Calculated properties

| Compound | Case | Functional | Remark | Result |
|---|---|---|---|---|
| α-cristobalite SiO2(101) surface with 4.9 single silanol groups/nm² | reaction Zr-O-H* + Zr(NMe2)4 → Zr-O-Zr(NMe2)3* + HNMe2 (next cycle's ligand exchange; following O-H* + ZrCl4 → O-ZrCl3* + HCl and then O-ZrCl3* + H2O → O-ZrCl2(OH)* + HCl and then O-ZrCl2(OH)* + H2O → O-ZrCl(OH)2* + HCl and then O-ZrCl(OH)2* + H2O → O-Zr(OH)3* + HCl; the grafted Zr is bonded to one O and one OH of the surface), slab area 1.63 nm² per cell | r2SCAN+rVV10 | - | top of the slab's occupied states referenced to vacuum before the step -7.68 eV; lowest unoccupied energy level of the starting slab with respect to vacuum -1.26 eV; out-of-plane dipole moment change per cell from the starting surface to the transition state (outward positive) -0.08 e Å |
| H-covered Ge(111) with one adatom bound to each topmost Ge | etch step (*Ge)2GeH2 → the surface without it + GeH2(g) (GeH2 leaving; once the site has reacted with 1 H2), supercell cross-section 1.25 nm² | r2SCAN+rVV10 | includes the relief of any strain from the step before; its k-points omit Γ, so the gap may be too wide | E_HOMO − E_vac of the slab (after the step, any gaseous product desorbed) -4.77 eV; E_LUMO of the reacted slab (E_vac = 0, any gas product removed) -4.37 eV |